First-principles data

r2SCAN predicts that FeMoTi2 (Pmma) has an ω_p of 4.25 eV, an RMS Fermi velocity of 3.24 ×10⁵ m/s, a resistivity–mean free path product (ρλ) of 9.98 ×10⁻¹⁶ Ω m², a smallest principal plasma frequency of 1.65 eV, a largest principal plasma frequency of 5.96 eV and a ρ × λ (best axis) of 5.31 ×10⁻¹⁶ Ω m².
r2SCAN gives Pt3PdLa2P4 (P-4m2) an ω_p of 3.76 eV, an RMS Fermi velocity of 6.29 ×10⁵ m/s, a resistivity–mean free path product (ρλ) of 22.6 ×10⁻¹⁶ Ω m², a smallest principal plasma frequency of 2.65 eV, a largest principal plasma frequency of 4.21 eV and a ρ × λ (best axis) of 17.8 ×10⁻¹⁶ Ω m².
r2SCAN gives InPdMg2 (P6_3/mmc) an ω_p of 6.17 eV, an RMS Fermi velocity of 9.15 ×10⁵ m/s, a resistivity–mean free path product (ρλ) of 12.7 ×10⁻¹⁶ Ω m², a smallest principal plasma frequency of 4.76 eV, a largest principal plasma frequency of 6.77 eV and a ρ × λ (best axis) of 11.0 ×10⁻¹⁶ Ω m².
r2SCAN predicts that ZnRuNiGe (Pmmm) has an ω_p of 4.72 eV, an RMS Fermi velocity of 5.29 ×10⁵ m/s, a resistivity–mean free path product (ρλ) of 13.6 ×10⁻¹⁶ Ω m², a smallest principal plasma frequency of 3.93 eV, a largest principal plasma frequency of 5.37 eV and a ρ × λ (best axis) of 11.8 ×10⁻¹⁶ Ω m².
r2SCAN predicts that In3Rh2La3 (C2/m) has an ω_p of 2.84 eV, an RMS Fermi velocity of 4.03 ×10⁵ m/s, a resistivity–mean free path product (ρλ) of 26.1 ×10⁻¹⁶ Ω m², a smallest principal plasma frequency of 2.36 eV, a largest principal plasma frequency of 3.33 eV and a ρ × λ (best axis) of 19.3 ×10⁻¹⁶ Ω m².
r2SCAN predicts that Zn5Ir2Sr (Immm) has an ω_p of 4.47 eV, an RMS Fermi velocity of 6.52 ×10⁵ m/s, a resistivity–mean free path product (ρλ) of 17.4 ×10⁻¹⁶ Ω m², a smallest principal plasma frequency of 4.01 eV, a largest principal plasma frequency of 4.70 eV and a ρ × λ (best axis) of 15.3 ×10⁻¹⁶ Ω m².
r2SCAN gives Sr2CdRuO6 (C2/m) an ω_p of 0.92 eV, an RMS Fermi velocity of 0.87 ×10⁵ m/s, a resistivity–mean free path product (ρλ) of 56.0 ×10⁻¹⁶ Ω m², a smallest principal plasma frequency of 0.84 eV, a largest principal plasma frequency of 1.02 eV and a ρ × λ (best axis) of 46.5 ×10⁻¹⁶ Ω m².
r2SCAN gives SrN2 (C2/c) an ω_p of 2.38 eV, an RMS Fermi velocity of 4.92 ×10⁵ m/s, a resistivity–mean free path product (ρλ) of 44.5 ×10⁻¹⁶ Ω m², a smallest principal plasma frequency of 0.37 eV, a largest principal plasma frequency of 3.47 eV and a ρ × λ (best axis) of 21.1 ×10⁻¹⁶ Ω m².
r2SCAN predicts that Zr3PdPt2Al3 (P-62m) has an ω_p of 3.06 eV, an RMS Fermi velocity of 5.15 ×10⁵ m/s, a resistivity–mean free path product (ρλ) of 27.6 ×10⁻¹⁶ Ω m², a smallest principal plasma frequency of 0.91 eV, a largest principal plasma frequency of 5.14 eV and a ρ × λ (best axis) of 9.79 ×10⁻¹⁶ Ω m².
r2SCAN+rVV10 predicts that CrP2S6 (R3) has an ω_p of 1.14 eV, an RMS Fermi velocity of 1.21 ×10⁵ m/s, a resistivity–mean free path product (ρλ) of 49.1 ×10⁻¹⁶ Ω m² and a degree of spin polarization of the current of 100 %.
r2SCAN+rVV10 gives AlAu2AgTe4 (I-42m) an ω_p of 3.29 eV, an RMS Fermi velocity of 4.65 ×10⁵ m/s, a resistivity–mean free path product (ρλ) of 23.0 ×10⁻¹⁶ Ω m², a smallest principal plasma frequency of 3.07 eV, a largest principal plasma frequency of 3.40 eV and a ρ × λ (best axis) of 21.1 ×10⁻¹⁶ Ω m².
r2SCAN gives Mg2CuAg (P4/mmm) an ω_p of 8.38 eV, an RMS Fermi velocity of 12.6 ×10⁵ m/s, a resistivity–mean free path product (ρλ) of 9.14 ×10⁻¹⁶ Ω m², a smallest principal plasma frequency of 8.15 eV, a largest principal plasma frequency of 8.50 eV and a ρ × λ (best axis) of 8.94 ×10⁻¹⁶ Ω m².
r2SCAN gives ZnNiTi (P-62m) an ω_p of 2.99 eV, an RMS Fermi velocity of 2.50 ×10⁵ m/s, a resistivity–mean free path product (ρλ) of 15.7 ×10⁻¹⁶ Ω m², a smallest principal plasma frequency of 2.19 eV, a largest principal plasma frequency of 4.15 eV and a ρ × λ (best axis) of 9.15 ×10⁻¹⁶ Ω m².
r2SCAN predicts that Au4Cs7F (C2/m) has an ω_p of 1.32 eV, an RMS Fermi velocity of 2.44 ×10⁵ m/s, a resistivity–mean free path product (ρλ) of 74.2 ×10⁻¹⁶ Ω m², a smallest principal plasma frequency of 1.19 eV, a largest principal plasma frequency of 1.46 eV and a ρ × λ (best axis) of 61.2 ×10⁻¹⁶ Ω m².
r2SCAN predicts that SnAuPdSc (F-43m) has an ω_p of 5.15 eV, an RMS Fermi velocity of 7.04 ×10⁵ m/s and a resistivity–mean free path product (ρλ) of 13.5 ×10⁻¹⁶ Ω m².
r2SCAN predicts that Ti2FeIr2AgAl2 (P-4m2) has an ω_p of 3.46 eV, an RMS Fermi velocity of 3.91 ×10⁵ m/s, a resistivity–mean free path product (ρλ) of 16.8 ×10⁻¹⁶ Ω m², a smallest principal plasma frequency of 3.41 eV, a largest principal plasma frequency of 3.57 eV and a ρ × λ (best axis) of 15.8 ×10⁻¹⁶ Ω m².